Calculated properties

- chalcopyrite lithium indium diselenide [I-42d, No. 122]: DFT (r2SCAN) hydrogenic donor ionization energy ED 55.75 meV, donor Bohr radius 15.7 Å, static relative permittivity εr screening a point charge 8.3
- KTi2W3In2 [P4/nmm, No. 129]: r2SCAN+rVV10 formation energy from the elements 0.0 eV/atom
- Zr5N6F2 [R-3m, No. 166]: r2SCAN+rVV10 shear modulus G 73 GPa, E 196 GPa
- K2SbH [I4mm]: r2SCAN+rVV10 ρ 2.32 g/cm^3, energy relative to the most stable decomposition products 13 meV/atom, cohesive energy 2.17 eV/atom
- Cs2InAlO4 [I-4]: DFT (r2SCAN) hole self-trapping energy 0.61 eV, depth of the hole polaron level 1.60 eV
- CoAl3O6 [Ia-3]: DFT (r2SCAN) ρ 4.47 g/cm^3, cohesive energy 6.02 eV/atom
- La2IrGe3 [Fmmm, No. 69], neutral vacancy on the lanthanum sublattice (V_La): r2SCAN+rVV10 vacancy-induced change in total magnetic moment 0.00 Bohr magnetons
- Ac3Os4Ge13 [I-4m2, No. 119], (103) face: DFT (r2SCAN) surface energy σ 0.9 J m-2
- CsCaMgBiTe [Pnma, No. 62]: HSE06+D3 calculated band gap 1.6 eV
- Ni31Si12 [P321]: DFT (r2SCAN) ρ 7.82 g/cm^3, energy relative to the most stable decomposition products 2 meV/atom, cohesive energy 5.12 eV/atom, density of states at the Fermi level 0.57 per eV per atom [experiment: density 7.58 g/cm³ (γ, Ni31Si12 type)]
- Mn3NiGe3 [Pnma, No. 62]: DFT (r2SCAN) magnetization M 1.5 μ_B/atom
- Ti3Pt2CuInSn2 [Imm2], (132) surface: DFT (r2SCAN) (remark: may be polar) surface energy σ 1.8 J m-2
- CsSi21As3 [Pm, No. 6]: DFT (r2SCAN) calculated band gap 0.0 eV
- BeSnF4 [Pnma, No. 62]: r2SCAN+rVV10 hole self-trapping energy 1.53 eV, depth of the hole polaron level 3.44 eV
- TiV2O6 [Cm, No. 8]: r2SCAN+U ρ 4.15 g/cm^3, energy relative to the most stable decomposition products 91 meV/atom
- Ga33O47 [Pm], temperature: 800: PET-MAD, by classical dynamics at 300 K linear expansion coefficient α at 300 K from uMLIP molecular dynamics 8.2 10⁻⁶/K
- Pb3Ti2W2O13 [Fmm2, No. 42]: G₀W₀@r2SCAN quasi-particle gap from single-shot GW 2.06 eV
- MgHf2ZnAl8 [I-4m2, No. 119]: DFT (r2SCAN) magnetization M 0.0 μ_B/atom
- BeGaAsTe [I212121, No. 24]: DFT (r2SCAN) magnetization M 0.0 μ_B/atom
- Ir4Si3As2Te3 [P1, No. 1], (201) face: r2SCAN+rVV10 (remark: may be polar) surface energy σ 1.4 J m-2
- LuSbO3 [Pnma, No. 62]: hybrid DFT (HSE06) calculated band gap 3.6 eV
- Ca6Ti5O14H3(OH) [Pm, No. 6], spin polarisation off: r2SCAN+U volume 11 Å³ per atom
- Ce4PtO9 [Fmmm, No. 69]: DFT (r2SCAN) volume 13 Å³ per atom
- Cs3Nb8O12 [I4mm, No. 107]: DFT (PBEsol) formation energy from the elements -2.1 eV/atom